DFT results

Compound	System	Theory	Remark	net Bader charge of the reacting W atom at the TS [e]	net Bader charge of the reacting C atom at the TS [e]	net Bader charge of the reacting H atom at the TS [e]
clean W(110) surface	reaction Ru(PhEt)(Et-chd) → C16H21Ru* + H* (by C-H scission; Ru(PhEt)(Et-chd) = (1-ethyl-1,4-cyclohexadiene)(ethylbenzene)ruthenium), 1.13 nm² cell	r2SCAN+rVV10	crowded by its periodic images	0.39	-0.42	-0.14